Simulation summary

[DFT-HSE06] IGZO (P2/m), F_i, Ga and Zn ordered in rows, charge 0, spin 1/2, about Cs symmetry, nucleus: Zn with 4 O at 1.96 to 1.99 Å, 3.53 Å from the atom with the most spin, mean of 2 alike (remark: the isotropic part lacks core polarization): ⁶⁷Zn HFC tensor eigenvalue of least magnitude = -6.69 MHz, zinc-67 hyperfine interaction along the principal axis of intermediate coupling strength = -8.38 MHz, zinc-67 hyperfine interaction along the principal axis of strongest coupling = -9.95 MHz
[DFT-HSE06] wurtzite zinc(II) oxide, As_Zn, charge +2, spin 1/2, about C3v symmetry, nucleus: Zn with 4 O at 1.96 to 2.03 Å, 5.13 Å from the atom with the most spin (remark: this charge is never the stable one; the isotropic part lacks core polarization): ⁶⁷Zn HFC tensor eigenvalue of least magnitude = 2.86 MHz, zinc-67 hyperfine interaction along the principal axis of intermediate coupling strength = 2.86 MHz, zinc-67 hyperfine interaction along the principal axis of strongest coupling = 3.51 MHz